## Tl2Ga2SSe3 (R3m)
r²SCAN0+SOC results
theoretical bandgap: 1.39 eV

## tetragonal MgIn2Se4 (P-42m, tetragonal)
RS-DDH+SOC results
theoretical Eg^dir: 2.135 eV

## cubic YOH (F-43m, cubic)
HSE results
atomic volume: 12.2 Å³ per atom

## tetragonal Rb5NaS2Te (P4/mmm, tetragonal)
GGA-PBEsol results
effective mass of electrons: 0.35 mₑ

## tetragonal MgTi2Zr (P4mm, tetragonal)
HSE results
remark: doubtful
average electron speed at the Fermi level: 2.051 10⁵ m/s

## cubic CaLaInSn (F-43m, cubic)
HSE results
remark: without LO-TO splitting
ω_max(Γ): 160 cm^-1

## TlCdAsCl6 (P312), on the lattice of TlCdSbCl6
GGA-PBEsol results
theoretical Eg^dir: 3.104 eV

## orthorhombic YSc2GaN4 (Pmm2, orthorhombic), fixed YIn2GaN4 cell
PET-OMAD-S (machine-learned potential) results
remark: without LO-TO splitting
ω_max(Γ): 584 cm^-1

## CuZn2Ga (P4/mmm)
HISS results
remark: doubtful
average electron speed at the Fermi level: 12.78 10⁵ m/s

## Hf6CNO (P312), -4.5% uniaxial strain along [1-100]
GGA-PBEsol results
remark: without LO-TO splitting
ω_max(Γ): 633 cm^-1

## orthorhombic NbPt2 (Immm, orthorhombic)
WC results
formation energy: -0.73 eV/atom

## rhombohedral K3MoO3F3 (R3, rhombohedral)
r²SCAN results
crystallographic density Dx: 3.103 g/cc
avg. NN distance rNN: 2.124 Å
a: 6.230 Å
c lattice constant: 15.20 Å
mean distance between the potassium site and the 6 closest atoms: 2.703 Å

## cubic Cs2HgSe (Fm-3m, cubic)
GGA-PBEsol results
Hill shear modulus: 8.30 GPa
VRH Young's modulus: 21.30 GPa
elastic stiffness constant C11: 22.12 GPa
elastic stiffness constant C12: 13.56 GPa
elastic stiffness constant C44: 12.89 GPa

## monoclinic MgZn3S2Te2 (C2, monoclinic), +0.8% axial strain in the [100] direction
evGW0@r²SCAN results
theoretical Eg^dir: 3.075 eV

## antiperovskite Mg3NBi
DFT-LDA results
theoretical bandgap: 0.73 eV

## tetragonal Nb3Ru4Ag (I4/mmm, tetragonal)
GGA-PBEsol results
formation energy: -0.13 eV/atom

## tetragonal ScSbSe (P4/nmm, tetragonal), +3% axial strain in the [001] direction
HISS+SOC results
theoretical bandgap: 0.00 eV

## orthorhombic NaIn2I3 (Immm, orthorhombic)
r²SCANh results
theoretical bandgap: 2.28 eV

## rhombohedral Cs5CuSb2 (R-3m, rhombohedral)
GGA-PBEsol results
elastic stiffness constant C13: 4.46 GPa
elastic stiffness constant C33: 36.28 GPa
elastic stiffness constant C44: 3.03 GPa
Hill-averaged Poisson ratio: 0.343
longitudinal wave speed cL in a polycrystal: 2.109 km s⁻¹
speed of sound (shear waves, polycrystal): 1.030 km s⁻¹

## CsCN (Pmmn)
DFT-LDA results
atomic volume: 27.9 Å³ per atom

## cubic LiMgN (F-43m, cubic)
PET-OMAD-S (machine-learned potential) results
Hill shear modulus: 81.61 GPa
VRH Young's modulus: 193.5 GPa
elastic stiffness constant C11: 267.9 GPa
elastic stiffness constant C12: 19.82 GPa
elastic stiffness constant C44: 61.28 GPa
Hill-averaged Poisson ratio: 0.185

## orthorhombic Ta2Al3Co3 (C222, orthorhombic)
optB86b-vdW results
net magnetization: 0.16 Bohr magnetons per atom

## orthorhombic SnAlF5 (Immm, orthorhombic)
r²SCAN results
lowest zone-centre optic mode frequency (negative when imaginary): -31.65 cm^-1

## trigonal InGaTe (P3m1, trigonal), +2% axial strain in the [0001] direction
PET-OMAD-S (machine-learned potential) results
remark: without LO-TO splitting
ω_max(Γ): 136 cm^-1

## tetragonal RbScO2 (P4/nmm, tetragonal)
vdW-DF-cx results
remark: without LO-TO splitting
ω_max(Γ): 770 cm^-1

## tetragonal ordered AlP0.25Sb0.75 (I-42m, tetragonal), fixed Al4AsSb3 cell
r²SCAN results
remark: without LO-TO splitting
ω_max(Γ): 372 cm^-1

## orthorhombic Ga2SSe2 (Imm2, orthorhombic)
DFT-LDA results
remark: doubtful: it includes the strain energy of another functional's geometry
formation energy: -0.60 eV/atom

## BiP5 (Cm)
rev-vdW-DF2 results
formation energy: 0.09 eV/atom

## rhombohedral InGa5BP7 (R3m, rhombohedral), fixed InGa5BAs7 cell
r²SCAN results
avg. NN distance rNN: 2.379 Å
average P-site bond length (first coordination sphere): 2.438 Å

## orthorhombic Ba2Au4ZnGaIn2 (C222, orthorhombic), (001)-plane biaxial strain: +2%, cell clamped out of plane
DFT-LDA results
density of electronic states g(E) within roughly 0.2 eV on either side of the Fermi level: 0.575 states/eV per atom

## 1T-NbS2 (P-3m1)
vdW-DF3-opt1 results
atomic volume: 18.7 Å³ per atom

## YOsH6 (R-3m)
GGA-PBEsol results
density of electronic states g(E) within roughly 0.2 eV on either side of the Fermi level: 0.336 states/eV per atom
degree of spin polarisation around EF: -52.60 %
Hill shear modulus: 19.62 GPa
VRH Young's modulus: 54.47 GPa
elastic stiffness constant C11: 107.1 GPa
elastic stiffness constant C12: 79.75 GPa